tetragonal MgZrZn [No. 129], +1.2% biaxial strain in the (001) plane | DFT-PBEsol (remark: without LO-TO splitting) | maximum zone-center phonon frequency (no LO-TO splitting): 237 cm⁻¹